When V_O + H near the interface of a-SiO2 on a-InGaZnO4 (distance from interface 2 into the amorphous SiO2: 1.5 Å) is calculated with HSE06 (remark: one site in one model; the passivant doesn't stay bonded at the defect), the total spin moment in charge state +3 is 0.00 μ_B, the shortest bond length of the H atom, to O, charge state +3 is 0.978 Å and the Q(H) from IAO analysis, charge state +3 is 0.40 e.
We ran HSE06 on a Si dangling bond (backed by two O and one Si) with added OH near the interface of SiO2 on Si(001) (model 2) (distance from interface 1 into the amorphous SiO2: 0.9 Å) (remark: one site in one model) and found that its total spin moment in charge state 0 is 0.00 μ_B.
We ran HSE06 on interstitial C near the interface of nitrided SiO2 on the polar faces of 4H-SiC (2.2 Å into the amorphous SiO2 from interface 2, the C face, (000-1), of 4H-SiC against nitrided SiO2, bonded to 1 O + 1 Si at charge +2, bonded to 1 O + 2 Si at charge -2) (remark: one site in one model) and found that its total spin moment in charge state +2 is 0.00 μ_B, its shortest bond length of the C atom, to O, charge state +2 is 1.110 Å and its Q(C) from IAO analysis, charge state +2 is 0.33 e.
When an O dangling bond (backed by one Si) with Cl in place of the O near the interface of SiO2 on Si0.5Ge0.5(001) strained to Si (distance from interface 1 into the amorphous SiO2: 5.5 Å) is calculated with HSE06 (remark: one site in one model), the total spin moment in charge state 0 is 0.00 μ_B, the shortest bond length of the Cl atom, to Si, charge state 0 is 2.029 Å and the Q(Cl) from IAO analysis, charge state 0 is -0.31 e.